delafossite AgTaN₂
functional: PBEsol
mean electron mass: 0.33 m_e

ZrGeO₄ (Cmmm)
functional: PBE
mean electron mass: 0.36 m_e

MoS₂ (molybdenum sulfide), freestanding sheet, biaxial in-plane strain ε = +4.5%
functional: PBE
mean electron mass: 0.38 m_e

cristobalite-like BPO₄
functional: r2SCAN
mean electron mass: 0.56 m_e

YZrNO₂ (Pmma)
functional: PBE
mean electron mass: 0.43 m_e

HfGeSiO₆ (P2)
functional: r2SCAN
mean electron mass: 0.61 m_e

Pb₄SnTe₅ (lead tin telluride) (C2/m), +1% biaxial (100) strain at constant perpendicular cell length
functional: PBEsol
remark: doubtful
mean electron mass: 0.12 m_e

ZrHfO4 (P21/m), on the lattice of ZrTiO4
functional: PBE
remark: doubtful
mean electron mass: 1.58 m_e

TiGeSi₂O₈ (Imm2)
functional: MS2
mean electron mass: 1.39 m_e

KInP₂S₇ (C2), (010) plane strained biaxially by -1.5%
functional: PBEsol
mean electron mass: 1.26 m_e

AgTaO₃ (silver tantalum oxide) (R-3c)
functional: LDA
mean electron mass: 0.45 m_e

rock-salt PbSe (Fm-3m), +0.8% biaxial strain in the (001) plane
functional: PBE
mean electron mass: 0.14 m_e
measured: unstrained PbSe (Fm-3m): electron mass = 0.07 m_e (300 K)

ordered Sr₀.₅Ca₀.₅Te (P4/mmm)
functional: r2SCAN
remark: doubtful
mean electron mass: 0.36 m_e

B₄AsN₃ (P-43m)
functional: PBEsol
mean electron mass: 0.30 m_e

ordered PbSe₀.₈Te₀.₂ (C2/m), at 0.5 GPa
functional: PBEsol
remark: doubtful: the gap is so narrow that the bands may be inverted
mean electron mass: 0.10 m_e

BaZrTi2O7 (Imma)
functional: LDA
mean electron mass: 0.82 m_e

ordered MoSe₁.₅Te₀.₅ (P3m1), +2.4% biaxial (0001) strain at constant perpendicular cell length
functional: PBE+D3(BJ)
mean electron mass: 0.69 m_e

MoSeTe (P-6m2)
functional: PBE+D3(BJ)
remark: doubtful
mean electron mass: 0.47 m_e

NaBiSn₂O₆ (sodium bismuth tin oxide) (P4/mmm)
functional: WC
mean electron mass: 0.35 m_e

BaAlSiH (P3m1), +1% biaxial (0001) strain at constant perpendicular cell length
functional: PBE
mean electron mass: 0.33 m_e

B₆N₅P (Cm), (001) plane strained biaxially by -1.2%
functional: PBE
mean electron mass: 0.45 m_e

beta-Si₃N₄ (P6₃/m), at 5 GPa
functional: rSCAN
mean electron mass: 0.49 m_e
measured: Si3N4 (amorphous): electron mass = 0.5 m_e (film, approximate value)

Ga₂O₃ (gallium oxide) (R-3c), using the Sc₂O₃ cell parameters
functional: PBE
mean electron mass: 0.11 m_e
measured: Ga2O3 (β, C2/m): electron mass = 0.28 m_e (isotropic average, n-type, optical Hall effect)

LaYAl₂O₆ (lanthanum yttrium aluminum oxide) (P3m1)
functional: WC
mean electron mass: 0.42 m_e

K₄AgCl₅ (potassium silver chloride) (Immm)
functional: PW91
mean electron mass: 0.56 m_e

ferroelectric LiTaO₃, under uniaxial strain of +0.75% in the [11-20] direction
functional: r2SCAN
mean electron mass: 1.09 m_e

Al₃As₂Sb (P3m1), (0001) plane strained biaxially by -1%
functional: r2SCAN
remark: doubtful
mean electron mass: 0.41 m_e

ordered W₀.₅Mo₀.₅Te₂ (P-6m2)
functional: LDA
mean electron mass: 0.41 m_e

BaAl₂ZrO₆ (barium aluminum zirconium oxide) (P4/mmm)
functional: PBE
mean electron mass: 0.61 m_e

CdBe3SSe3 (R3m)
functional: PBE
mean electron mass: 0.28 m_e

ordered CuTa₀.₅Nb₀.₅O₃ (R3)
functional: PBE
mean electron mass: 0.64 m_e

ScSi₂TaO₈ (I-4m2), under uniaxial strain of +2% in the [001] direction
functional: PBE
mean electron mass: 1.71 m_e